Simulation summary

r2SCAN+rVV10 with HSE06 band edges run on Rb2PtC2(10-10) on an InSbS3(001) substrate finished: valence band offset E_v(Rb2PtC2) − E_v(InSbS3) = 2.41 eV, conduction band offset E_c(Rb2PtC2) − E_c(InSbS3) = 1.74 eV
r2SCAN+rVV10 run on Fm-3m HfO2(110), distorted by relaxation, on P42/mnm MoO2(100) (remark: this method missed its lab check) finished: zero-frequency relative permittivity of the film's bulk crystal in the out-of-plane direction = 31.9, surface-normal component of the film material's bulk electronic dielectric tensor = 4.93
r2SCAN run on MoP on diamond(001) finished: interfacial energy σ = 4.87 J/m2
r2SCAN+rVV10 run on CaO2(001) on a SrNiF6(11-20) substrate finished: interfacial work of separation = 0.81 J/m2, minimum atom–atom distance between film and substrate = 2.26 Å, interface dipole = -1.89 eV
r2SCAN+rVV10 run on In(001) on a HgPo(100) substrate finished: interfacial work of separation = 0.89 J/m2, minimum atom–atom distance between film and substrate = 3.05 Å, work function difference (In minus HgPo) = -0.78 eV
r2SCAN run on Pd2Ga on Ge(111) finished: interfacial energy σ = 0.68 J/m2
r2SCAN+rVV10 run on BaTe2(101) on a MgB7(001) substrate finished: interfacial work of separation = 1.86 J/m2, minimum atom–atom distance between film and substrate = 2.25 Å, interface dipole = -0.17 eV
r2SCAN+rVV10 with HSE06 band edges run on rhombohedral Ga2O3(0001) on a GaSb(111)A substrate finished: valence band offset E_v(Ga2O3) − E_v(GaSb) = -4.16 eV, conduction band offset E_c(Ga2O3) − E_c(GaSb) = -0.14 eV
r2SCAN+rVV10 run on Fm-3m Co2FeAl(111) on R-3m Ti5Al2C3(0001) finished: interfacial work of separation = 4.65 J/m2, minimum atom–atom distance between film and substrate = 2.36 Å, work function difference (Co2FeAl minus Ti5Al2C3) = -0.27 eV
r2SCAN+rVV10 with HSE06 band edges run on HfS2/WS2 heterobilayer finished: conduction band offset E_c(HfS2) − E_c(WS2) = -1.057 eV
r2SCAN+rVV10 run on TiAl(110) on a SrPd5(10-10) substrate finished: interfacial work of separation = 4.27 J/m2, minimum atom–atom distance between film and substrate = 2.30 Å, work function difference (TiAl minus SrPd5) = -1.12 eV
r2SCAN+rVV10 run on MgSe2(100) on a PbTe(100) substrate finished: interfacial work of separation = 0.63 J/m2, minimum atom–atom distance between film and substrate = 2.96 Å, interface dipole = 0.34 eV